Simulation summary

1. aqueous Al–O cleavage intermediate of AlCl2(H2O)-OAl(OH)2(H2O) (cluster model for Al2O3) with HCl as the attacking reagent, 3 further explicit waters, etchant at 1 mol/L, its parts already together, a path on which the metal first binds the new group; at this point: with the bond whole and a new group other than water on the metal: B3LYP-D4/C-PCM Al-O distance (bond to the leaving group) 1.906 Å